{"compound": "orthorhombic Al4BaS7", "space_group": "Pmn21, No. 31", "system": "S self-interstitial (S_{i}), at the chemical potential limit most favorable to the defect", "method": "r2SCAN with HSE06 band edges", "formation energy with Fermi level in mid gap [eV]": 1.45}
{"compound": "Ag2CdSiSe2S2", "space_group": "C2", "system": "Al on Si's site, in the growth that favours it most", "method": "r2SCAN with HSE06 band edges", "formation energy with Fermi level in mid gap [eV]": 0.28}
{"compound": "MgZnSe2", "space_group": "Pna21", "system": "Al on Mg's site, in the growth that favours it most", "method": "r2SCAN+rVV10 with HSE06 band edges", "formation energy with Fermi level in mid gap [eV]": -0.25}
{"compound": "natrotantite (Na2O11Ta4)", "system": "Mg substitutional on Na (Mg_{Na}), at the chemical potential limit most favorable to the defect", "method": "r2SCAN with HSE06 band edges", "remark": "further charges may be stable", "formation energy with Fermi level in mid gap [eV]": -0.51}